Simulation summary

Calculations on low-density a-InGaZnO₄ (4.75 g/cm³) with interstitial H (168-atom supercell, sample 4, EF at the CBM, referenced to ½H₂) with HSE06 (relaxed in HSE06) (remark: a learned potential made the glass; the activation energy is too high, to judge by measurements) yield an E_form,min + E_mig (long-range), charge +1 of 0.58 eV.
Calculations on the band of the bend of NH bonded to Hf and N (mixed with the twist of NH2 bonded to Hf and N; the higher in wavenumber of 2 such; one mode per cell) at the reacting site after the step O-HfCl3* + N2H4 → O-HfCl2(NHNH2)* + HCl (earlier: HfCl4 binds at O-H and loses Cl as HCl) on α-cristobalite SiO2(101) with 4.9 single silanols per nm² (1.6 nm² cell) with DFT (PBEsol) (remark: not checked against measurements; the product may have lower forms) yield an infrared intensity per cell for polarization perpendicular to the surface of 5.4 km/mol.